[LAK on r²SCAN geometries] amorphous In-Zn oxide (In:Zn = 1:5), Zn atom (bonded to 4 O; to 5 O without the defect; 2.69 Å from the defect) at interstitial H (charge +1; as a hydroxyl; nearest metals Zn at 2.4 Å, Zn at 2.4 Å, Zn at 2.6 Å, Zn at 2.7 Å and Zn at 2.7 Å) (remark: such values missed their lab check; a learned potential made the glass): ⁶⁷Zn quadrupole coupling constant (C_Q) = 24.2 MHz
[HSE06 on r²SCAN geometries] non-crystalline In–Ga–Zn oxide with [In]:[Ga]:[Zn] = 1:1:2, Zn atom (bonded to 4 O at 1.91 to 2.09 Å), defect-free quenched configuration #2 (remark: such values missed their lab check; a learned potential made the glass; the sign means little, as η is near 1): ⁶⁷Zn quadrupole coupling constant (C_Q) = 29.3 MHz
[HSE06 on r²SCAN geometries] a-GaZnO (Ga:Zn = 1:5), Zn atom (bonded to 4 O at 1.94 to 2.08 Å), defect-free quenched configuration #1 (remark: such values missed their lab check; a learned potential made the glass): ⁶⁷Zn quadrupole coupling constant (C_Q) = 13.0 MHz
[HSE06 on r²SCAN geometries] non-crystalline In–Ga–Zn oxide with [In]:[Ga]:[Zn] = 1:3:6, Zn atom (bonded to 4 O at 1.94 to 2.06 Å), defect-free quenched configuration #1 (remark: such values missed their lab check; a learned potential made the glass): ⁶⁷Zn quadrupole coupling constant (C_Q) = -19.6 MHz
[r²SCAN with semicore states] non-crystalline In–Ga–Zn oxide with [In]:[Ga]:[Zn] = 3:1:2, Zn atom (bonded to 4 O at 1.94 to 2.01 Å), defect-free quenched configuration #2 (remark: such values missed their lab check; a learned potential made the glass): ⁶⁷Zn quadrupole coupling constant (C_Q) = -14.0 MHz
[r²SCAN] non-crystalline In–Ga–Zn oxide with [In]:[Ga]:[Zn] = 1:3:2, Zn atom (bonded to 4 O; 3.98 Å from the defect) at an O vacancy (charge 0; the missing O was bonded to 1 In, 1 Ga and 2 Zn; nearest metals Ga at 1.5 Å, Zn at 1.5 Å, Zn at 2.3 Å, In at 2.7 Å and Ga at 3.4 Å) (remark: such values missed their lab check; a learned potential made the glass): ⁶⁷Zn quadrupole coupling constant (C_Q) = 31.2 MHz, η (EFG) = 0.35
[r²SCAN] amorphous-phase InGaZnO4, Zn atom (bonded to 4 O; 2.81 Å from the defect) at interstitial H (charge -1; as a hydroxyl; nearest metals Zn at 2.3 Å, In at 2.4 Å, Zn at 2.4 Å, Zn at 2.5 Å and Zn at 2.8 Å) (remark: such values missed their lab check; a learned potential made the glass; it may ionize in a larger cell; metals trap two of the electrons, and in HSE06 such forms are almost never as stable as charge +1; includes a lasting rearrangement of the glass): ⁶⁷Zn quadrupole coupling constant (C_Q) = 17.7 MHz, η (EFG) = 0.82
[LAK on r²SCAN geometries] amorphous In-Ga-Zn oxide (In:Ga:Zn = 2:1:2), Zn atom (bonded to 4 O at 1.91 to 2.06 Å), defect-free, quenched sample 3 (remark: such values missed their lab check; a learned potential made the glass): ⁶⁷Zn quadrupole coupling constant (C_Q) = 20.1 MHz
[HSE06 on r²SCAN geometries] non-crystalline In–Ga–Zn oxide with [In]:[Ga]:[Zn] = 2:3:1, Zn atom (bonded to 4 O; 3.92 Å from the defect) at an O vacancy holding one H (charge -1; as H on metal; the missing O was bonded to 1 In, 2 Ga and 1 Zn; nearest metals Zn at 1.5 Å, Ga at 1.8 Å, Ga at 2.1 Å, Zn at 2.6 Å and In at 3.6 Å) (remark: such values missed their lab check; a learned potential made the glass; metals trap two of the electrons, and in HSE06 such forms are almost never as stable as charge +1): ⁶⁷Zn quadrupole coupling constant (C_Q) = 18.3 MHz
[r²SCAN] non-crystalline In–Ga–Zn oxide with [In]:[Ga]:[Zn] = 5:1:6, Zn atom (bonded to 4 O; 2.39 Å from the defect) at interstitial H (charge +1; as a hydroxyl; nearest metals Zn at 2.4 Å, Zn at 2.4 Å, In at 2.5 Å, Zn at 2.8 Å and In at 2.9 Å) (remark: such values missed their lab check; a learned potential made the glass): ⁶⁷Zn quadrupole coupling constant (C_Q) = 13.8 MHz, η (EFG) = 0.54
[HSE06 on r²SCAN geometries] a-InZnO (In:Zn = 1:3), Zn atom (bonded to 4 O at 1.95 to 2.01 Å), defect-free quenched configuration #1 (remark: such values missed their lab check; a learned potential made the glass): ⁶⁷Zn quadrupole coupling constant (C_Q) = 10.1 MHz
[r²SCAN] amorphous In-Ga-Zn oxide (In:Ga:Zn = 2:2:1), Zn atom (bonded to 4 O; 2.30 Å from the defect) at interstitial H (charge -1; as a hydroxyl; nearest metals Zn at 2.3 Å, Ga at 2.4 Å, Ga at 2.4 Å, In at 2.8 Å and In at 2.9 Å) (remark: such values missed their lab check; a learned potential made the glass; it may ionize in a larger cell; metals trap two of the electrons, and in HSE06 such forms are almost never as stable as charge +1): ⁶⁷Zn quadrupole coupling constant (C_Q) = -23.5 MHz, η (EFG) = 0.30